Computed values

| compound | functional | remark | result |
|---|---|---|---|
| fcc Ag Σ59(7-13)/[11-2] symmetric tilt boundary | r²SCAN | - | radius of the largest interstitial hole, to the nearest nucleus 2.35 Å |
| the Σ9 (221)[1-10] symmetric tilt grain boundary in L12 Al3Sc | r²SCAN | - | radius of the largest interstitial hole, to the nearest nucleus 2.24 Å |
| the Σ17 (223)[1-10] symmetric tilt grain boundary in fcc Au | r²SCAN | - | radius of the largest interstitial hole, to the nearest nucleus 2.23 Å |
| the (107)[010] symmetric tilt grain boundary in C11b MoSi2 | r²SCAN | - | radius of the largest interstitial hole, to the nearest nucleus 2.11 Å |
| Σ5 (430)/(100)[001] asymmetric tilt grain boundary in bcc Mo | r²SCAN | - | radius of the largest interstitial hole, to the nearest nucleus 2.14 Å |
| asymmetric 43.2° grain boundary (5 -8 4)/(-10 -2 1) (Σ35) in fcc Cu | r²SCAN | - | radius of the largest empty sphere, measured to the nearest nucleus 2.03 Å |
| FCC Al grain boundary (Σ9, asymmetric tilt, axis [1-10], planes (771)/(-5-57)) | r²SCAN | - | radius of the largest interstitial hole, to the nearest nucleus 2.19 Å |
| the asymmetric 43.2° grain boundary (5 -8 4)/(-10 -2 1) (Σ35) in L12 Al3Lu | r²SCAN | - | radius of the largest empty sphere, measured to the nearest nucleus 2.50 Å |
| the Σ19 (331)[1-10] symmetric tilt grain boundary in fcc Rh | r²SCAN | - | radius of the largest interstitial hole, to the nearest nucleus 2.11 Å |
| the Σ9 (552)/(-1-12)[1-10] asymmetric tilt grain boundary in CsCl-type RuAl | r²SCAN | - | radius of the largest interstitial hole, to the nearest nucleus 2.15 Å |
| the Σ25 (710)[001] symmetric tilt grain boundary in fcc Ir | r²SCAN | - | radius of the largest interstitial hole, to the nearest nucleus 2.37 Å |
| the (21-33) twin boundary in WC-type WC | r²SCAN | - | radius of the largest interstitial hole, to the nearest nucleus 2.05 Å |
| Σ = 3 (110)/(114) asymmetrical tilt boundary about [1-10] in silicon with the diamond cubic structure | r²SCAN | may depend on the cell's size | radius of the largest interstitial hole, to the nearest nucleus 2.94 Å |
| Σ43 (335)[1-10] symmetric tilt grain boundary in bcc W | r²SCAN | - | radius of the largest interstitial hole, to the nearest nucleus 2.13 Å |
| hcp-Ru symmetric tilt GB, GB plane (10-17), tilt axis [1-210] | r²SCAN | - | radius of the largest interstitial hole, to the nearest nucleus 2.12 Å |
| bcc Nb Σ19[1-10](331) STGB | r²SCAN | may depend on the cell's size | radius of the largest interstitial hole, to the nearest nucleus 2.18 Å |
| the Σ35 (513)[11-2] symmetric tilt grain boundary in rock-salt TiC | r²SCAN | - | radius of the largest interstitial hole, to the nearest nucleus 1.97 Å |
| the (20-23)[1-210] symmetric tilt grain boundary in hcp Re | r²SCAN | - | radius of the largest interstitial hole, to the nearest nucleus 2.01 Å |
| Σ5 (430)/(100)[001] asymmetric tilt grain boundary in rock-salt TiN | r²SCAN | - | radius of the largest interstitial hole, to the nearest nucleus 2.37 Å |
| (110) TB in monoclinic HfO2 | r²SCAN | a lower structure may exist | radius of the largest interstitial hole, to the nearest nucleus 2.13 Å |
| the Σ77 (8-23)[11-2] symmetric tilt grain boundary in CsCl-type NiAl | r²SCAN | - | radius of the largest interstitial hole, to the nearest nucleus 2.08 Å |
| Σ9 (110) twist grain boundary in bcc Ta | r²SCAN | - | radius of the largest interstitial hole, to the nearest nucleus 1.94 Å |
| Σ3 (112)[1-10] symmetric tilt grain boundary in rock-salt ZrN | r²SCAN | - | radius of the largest interstitial hole, to the nearest nucleus 2.07 Å |
| the Σ13 (320)[001] symmetric tilt grain boundary in rock-salt TaC | r²SCAN | - | radius of the largest interstitial hole, to the nearest nucleus 2.27 Å |
| (31-42) twin interface in Hf (hcp) | r²SCAN | may depend on the cell's size; the boundary is a wide layer | radius of the largest interstitial hole, to the nearest nucleus 2.32 Å |
| [11-2] symmetric tilt GB Σ25(534) of body-centred cubic Fe | r²SCAN | r2SCAN probably overstates its magnetism | radius of the largest interstitial hole, to the nearest nucleus 1.86 Å |
| asymmetric 73° grain boundary (4 -1 -3)/(-2 1 15) in D023 Al3Zr | r²SCAN | - | radius of the largest empty sphere, measured to the nearest nucleus 2.36 Å |